Simulation summary

* MgHgZn2TeSe3 (space group Cc): PET-OMAD-S+D3(BJ) (machine-learned potential) G_H 17.71 GPa, aggregate Young's modulus Y (VRH) 48.01 GPa, Γ-point frequency of the computational cell's topmost phonon branch 312.2 cm^-1, E_rel (reference: Cm ordering, 67% unlike pairs) -1.584 meV/atom, isotropic Poisson ratio (VRH) 0.355, longitudinal sound velocity v_l (polycrystalline) 3.654 km/s
* La2O3 (space group P-3m1), on the lattice of Pu2O3: r2SCAN G_H 62.86 GPa, aggregate Young's modulus Y (VRH) 169.4 GPa, elastic stiffness constant C11 306.4 GPa, elastic stiffness constant C12 198.4 GPa, elastic stiffness constant C13 148.3 GPa
* Nb3AlN2 (space group P63/mmc): SevenNet-l3i5 (machine-learned potential) G_H 66.47 GPa, aggregate Young's modulus Y (VRH) 177.0 GPa, elastic stiffness constant C11 238.4 GPa, elastic stiffness constant C12 125.1 GPa, elastic stiffness constant C13 150.8 GPa, elastic stiffness constant C33 247.8 GPa
* SrCuF6 (space group R-3m): SevenNet-0 (machine-learned potential) G_H 14.68 GPa, aggregate Young's modulus Y (VRH) 40.22 GPa, isotropic Poisson ratio (VRH) 0.370, longitudinal sound velocity v_l (polycrystalline) 4.041 km/s, transverse elastic wave velocity in the polycrystal 1.834 km/s, Debye temperature (elastic) 264.5 K
* trigonal TlNiInF6 (space group P312), on the lattice of TlNiGaF6: PBEsol G_H 11.48 GPa, aggregate Young's modulus Y (VRH) 32.13 GPa, elastic stiffness constant C11 78.49 GPa, elastic stiffness constant C12 55.74 GPa, elastic stiffness constant C13 44.19 GPa, elastic stiffness constant C33 54.52 GPa
* Ta4W5 (space group I4/mmm): MACE-MPA-0 (machine-learned potential) G_H 107.8 GPa, aggregate Young's modulus Y (VRH) 290.1 GPa, elastic stiffness constant C11 476.9 GPa, elastic stiffness constant C12 230.9 GPa, elastic stiffness constant C13 222.2 GPa, elastic stiffness constant C33 506.0 GPa
* tetragonal Ba2TcO4 (space group I4/mmm): MACE-MPA-0 (machine-learned potential) G_H 42.12 GPa, aggregate Young's modulus Y (VRH) 109.0 GPa, elastic stiffness constant C11 137.8 GPa, elastic stiffness constant C12 61.11 GPa, elastic stiffness constant C13 57.49 GPa, elastic stiffness constant C33 168.2 GPa
* orthorhombic Sc2CuAgTe4 (space group Ima2): PET-MAD-S 1.6 (machine-learned potential) G_H 26.84 GPa, aggregate Young's modulus Y (VRH) 68.69 GPa, isotropic Poisson ratio (VRH) 0.280, longitudinal sound velocity v_l (polycrystalline) 3.775 km/s, transverse elastic wave velocity in the polycrystal 2.088 km/s, Debye temperature (elastic) 233.7 K
* hexagonal LiBa2AgAs2 (space group P-6m2): PET-OMAD-S (machine-learned potential) G_H 28.30 GPa, aggregate Young's modulus Y (VRH) 69.59 GPa, elastic stiffness constant C11 91.99 GPa, elastic stiffness constant C12 24.97 GPa, elastic stiffness constant C13 25.93 GPa, elastic stiffness constant C33 57.34 GPa
* tetragonal BeZnSeTe (space group I-4m2): PET-OMAD-S (machine-learned potential) G_H 32.48 GPa, aggregate Young's modulus Y (VRH) 82.60 GPa, Γ-point frequency of the computational cell's topmost phonon branch 527.0 cm^-1, energy difference ΔE with respect to the Pmm2 ordered configuration 5.664 meV/atom, isotropic Poisson ratio (VRH) 0.272, longitudinal sound velocity v_l (polycrystalline) 4.442 km/s
* hexagonal Mg2Y2O5 (space group P63/mmc): r2SCAN G_H 52.35 GPa, aggregate Young's modulus Y (VRH) 138.2 GPa, elastic stiffness constant C11 217.1 GPa, elastic stiffness constant C12 135.3 GPa, elastic stiffness constant C13 64.14 GPa
* triclinic Cd4ZnHgS6 (space group P1): SevenNet-0+D3(BJ) (machine-learned potential) G_H 14.35 GPa, aggregate Young's modulus Y (VRH) 39.89 GPa, isotropic Poisson ratio (VRH) 0.390, longitudinal sound velocity v_l (polycrystalline) 3.924 km/s, transverse elastic wave velocity in the polycrystal 1.669 km/s, Debye temperature (elastic) 193.7 K